Computed values

Calculations on the gas-phase dissociative ionization e⁻ + TiCl4(OMe2) → TiCl4⁺ + Me2O + 2 e⁻ with B2GP-PLYP-D3(BJ)//ωB97X-D3(BJ) (remark: not checked against measurements) yield a thermodynamic threshold (T = 0 K) of 11.73 eV.

With r2SCAN, we obtain for interstitial O near the a-SiO2/a-InGaZnO4 interface (amorphous SiO2 layer, 1.6 Å away from interface 2, bonded to 2 oxygen when the charge is +2 and to 2 silicon when it is -2) (remark: one site in one model; a metastable level in HSE06; the defect moves or rebonds away from this site; not converged with the cell's size; the same calculation in HSE06 missed its lab check) a defect level (0/-1) above EV of a-InGaZnO4 of 1.34 eV and a defect level (-1/-2) above EV of a-InGaZnO4 of 1.06 eV.

Calculations on an In atom (bonded to 5 O; to 6 O without the defect; 2.50 Å from the defect) at an O vacancy (charge +2; the missing O was bonded to 4 In; nearest metals In at 2.3 Å, In at 2.5 Å, In at 2.6 Å, In at 2.7 Å and Zn at 3.2 Å) in amorphous In-Zn oxide (In:Zn = 5:1) with r2SCAN (remark: such values missed their lab check, which had only other elements; a learned potential made the glass) yield a nuclear quadrupole interaction constant C_Q(¹¹⁵In) of -124 MHz and an EFG tensor asymmetry of 0.77.

With HSE06, we obtain for complex of one oxygen vacancy and 2 fluorine atoms near the a-Al2O3/a-InGaZnO4 interface (0.7 Å into the a-InGaZnO4 from interface 2) (remark: one site in one model; a lower structure may be missing; includes a wider rearrangement of the stack; not checked against measurements) a binding energy relative to 2 separated F interstitials 6.3 Å deep in amorphous InGaZnO4 (positive for binding), with the Fermi level at the a-InGaZnO4 CBM of 2.73 eV.

With r2SCAN+rVV10, we obtain for a single Na atom on unsupported pristine trigonal-prismatic (1H) monolayer MoS2 at 2% equibiaxial tensile strain (at the first-order saddle point of the penetration path) an energy cost of deforming the sheet of 6.30 eV.

Calculations on the reaction Si-Si + HF → Si-F + H-Si of one molecule with one Si-Si bond in a-Si:H with 10 at.% H (H12Si108 model) (one scissile bond of 2.49 Å, chosen for a low-energy TS, Si under attack linked to 4 Si, leaving-group Si linked to 4 Si at 82°, 111° and 132° to the scissile bond) with r2SCAN on r2SCAN+rVV10 geometries (remark: not checked against measurements; a learned potential made the glass; some cells of the glass have a lower form) yield an energy of the unreacted molecule adjacent to the bond vs. the isolated molecule and guest-free glass of -0.06 eV.

With rev-vdW-DF2, we obtain for the cyclic surface species cyclo[CCCHCHCH] on the mixed aluminum/rhodium-terminated RhAl(110) face (remark: this method missed its lab check) a formation energy referenced to gas-phase CH4 and H2 of 6.17 eV.

Calculations on HfO2 in the tetragonal P42/nmc phase with 6.25% titanium substitution on the cation sublattice (coherent with the (111) plane of the polar phase at +1% biaxial strain, in its own most stable orientation, one SQS supercell (Hf30Ti2O64)) with PBEsol (remark: the same calculation in r2SCAN+rVV10 missed its lab check; the tetragonal cell is distorted, and is tetragonal only on average) yield an energy relative to the polar orthorhombic Pca2_1 film of 50.2 meV per formula unit.

Calculations on body-centred cubic tungsten (100) substrate with a thin melt-quenched TaN coating (layer areal density 44 atoms/nm², average of 2 samples, 161 Å² in-plane cell) with r2SCAN + Boltzmann transport (remark: this method missed its lab check; a learned potential made the layer; the bare face reconstructs in this cell) yield a surface diffuseness 1 − p (0 = fully specular) of 0.700 and a Δρ·d per surface, thick-film limit of 13.62 μΩ cm nm.

With ωB97M-V//r2SCAN+rVV10, we obtain for tetrakis(dimethylamido)hafnium adsorbed on a full inhibitor layer of butyl(dimethylamino)dimethylsilane (bound by SiMe2(nBu)(NMe2) + H* → SiC6H15* + C2H7N; 2.1 per nm²) on amorphous SiO2 surface bearing 4.1 OH groups per nm² (surface cell area 1.45 nm²) (remark: not checked against measurements; one patch of a glass that a learned potential made; the slab has a lower form) an adsorption energy of the intact molecule, negative when bound of -0.92 eV.

Calculations on the reaction N-H* + Hf(NEtMe)4 → N-Hf(NEtMe)3* + HNEtMe (Hf(NEtMe)4 = tetrakis(ethylmethylamido)hafnium) at a full inhibitor layer of acetic acid (bound by AcOH + NH2* → C2H3O2* + NH3; 4.3 per nm²), less one molecule per cell, on amorphous Si3N4 with 4.3 NH2 and 4.3 NH per nm² (1.16 nm² cell, gas at 10 Pa) with transition-state theory on HSE06-D3(BJ)//r2SCAN+rVV10 (remark: not checked against measurements; crowded by its periodic images; its edge-sharing tetrahedra may be unusually reactive; one patch of a glass that a learned potential made; the slab has a lower form; with estimated vibrations) yield an activation energy for reaction out of the adsorbed state from the Arrhenius equation at 250 °C of 1.38 eV and a log10 of the rate constant from the adsorbed state in s⁻¹ at 250 °C of -0.2.

Calculations on O-deficient, Nd-doped monoclinic ZrO2 (P21/c), 12.5% of cation sites holding Nd and 3.12% of O sites empty for charge neutrality (unstressed, disorder represented by a single Zr28Nd4O62 quasirandom cell) with r2SCAN+rVV10 yield a mean Bader charge on Nd atoms of 2.20 e, a mean Bader charge on Zr atoms of 2.67 e and a mean Bader charge on O atoms of -1.35 e.

Calculations on near-interfacial V_O in an amorphous HfO2/In2O3 bilayer, both layers amorphous (0.0 Å into the amorphous HfO2 from interface 1, total charge +2, reaction: H in the O vacancy + H on a nearby anion → the vacancy + H2) with HISS (remark: one path at one site in one model; the start differs between HSE06 and r2SCAN; not checked against measurements) yield a forward barrier height of 1.23 eV and an energy of the final state relative to the initial state of 1.06 eV.

With PBEsol ΔSCF on r2SCAN+rVV10 geometries, we obtain for a Cl atom (bonded to Hf; one of 4 alike) of intact adsorbed HfCl4 on Si(100)-(2×1), with one OH and one H on each dimer, and every OH on the same side of the row (coverage 0.85 per nm²) (remark: not checked against measurements) a Cl 2p3/2 core-level shift (CLS) from the line of Cl bound to Hf in gas-phase HfCl4 of -3.16 eV.

Calculations on gaseous Sn(SH)3 (name: tris(sulfanyl)tin) with ωB97X-D3(BJ) yield a center-to-ligand Sn-S separation of 2.397 Å and a sulfur–tin–sulfur angle of 106 deg.

With rev-vdW-DF2, we obtain for the reaction CH2CO* → CHCO* + H* on Mo(110) a C-H bond length in the transition state (breaking bond) of 1.31 Å, a magnitude of the imaginary vibrational wavenumber at the saddle point, slab kept rigid of 188 1/cm, a transition-state net Bader charge of the adsorbate of -1.29 e and an E_ZPE(TS) − E_ZPE(IS) of -0.14 eV.

With HSE06, we obtain for V_O–N complex near the a-HfO2/a-InGa3Zn2O8 interface (6.3 Å into the a-InGa3Zn2O8 from interface 1) (remark: one site in one model) a net spin polarization N↑ − N↓ in charge state -1 of 0.00 μB, a shortest bond length of the N atom, to Ga, charge state -1 of 1.863 Å and an IAO charge of the N atom, charge state -1 of -1.05 e.

With HSE06, we obtain for Ta at the Y position (Ta_Y) in YAl3N4 (No. 8) (chemically ordered alloy, elemental reservoirs (Δμi = 0 for all species)) (remark: a hybrid suits this metal reservoir poorly; not checked against measurements) a formation energy for EF in the middle of the band gap of -0.51 eV, an energetically most favorable charge state, Fermi level halfway between VBM and CBM of 2 e, a defect formation energy ΔHD,q (q = +2, EF = EV) of -4.25 eV, a defect formation energy ΔHD,q (q = +1, EF = EV) of -1.35 eV and a defect formation energy ΔHD,q (q = 0, EF = EV) of 1.80 eV.

Calculations on the gas-phase dissociative ionization e⁻ + GeH2(OMe)2 → GeH(OMe)2⁺ + H + 2 e⁻ with PBE0-D3(BJ)//ωB97X-D3(BJ) (remark: not checked against measurements) yield a thermodynamic threshold (T = 0 K) of 10.44 eV.

Calculations on LaPd2Si2 (No. 139) with r2SCAN (remark: not checked against measurements) yield a ballistic-limit conductance per cross-sectional area, current crossing the (001) plane of 0.735 ×10¹⁵ S/m², a ballistic-limit conductance per cross-sectional area, current crossing the (100) plane of 0.524 ×10¹⁵ S/m², a ballistic-limit conductance per cross-sectional area, current crossing the (110) plane of 0.514 ×10¹⁵ S/m², a ballistic-limit conductance per cross-sectional area, current crossing the (101) plane of 0.585 ×10¹⁵ S/m², a ballistic-limit conductance per cross-sectional area, current crossing the (111) plane of 0.545 ×10¹⁵ S/m² and an orientation-averaged ballistic conductance per unit area of 0.615 ×10¹⁵ S/m².

With r2SCAN-D4//ωB97X-D3(BJ), we obtain for the gas-phase dissociative electron attachment e⁻ + SeH(SMe) → Se(SMe)⁻ + H (remark: not checked against measurements) a thermodynamic threshold (T = 0 K) of 0.94 eV.

With rev-vdW-DF2, we obtain for cleavage of SiICH2CHCH2* into CH2CHCH2* and SiI* on δ-Ni2Si(100) terminated by Ni (axis convention b < a < c) (remark: the saddle has no imaginary mode on a rigid slab; an earlier saddle may be higher) a C-Si bond length in the transition state (breaking bond) of 2.86 Å, a transition-state net Bader charge of the adsorbate of -0.07 e and an E_ZPE(TS) − E_ZPE(IS) of -0.04 eV.

With r2SCAN, we obtain for vacancy-mediated Ti diffusion in Nb (niobium) (No. 229) (occupying the Nb lattice site, associated with a missing Nb atom) a Bader charge on Ti in the most stable configuration of 0.91 e, a magnetic moment of the titanium atom in the minimum-energy configuration of 0.0 μB, a ΔV_rel (ground state) of -8.9 Å3 and a minimum Ti-Nb distance in the ground state of 2.86 Å.

Calculations on B bound to the Si vacancy in WSi2 (tungsten disilicide) (No. 139) (B with 5 Si and 5 W neighbors) with r2SCAN yield a shortest B-Si interatomic distance of 2.38 Å, a shortest B-W interatomic distance of 2.51 Å and a d(B–V_Si) with the vacancy at the nearest ideal Si site of 0.15 Å.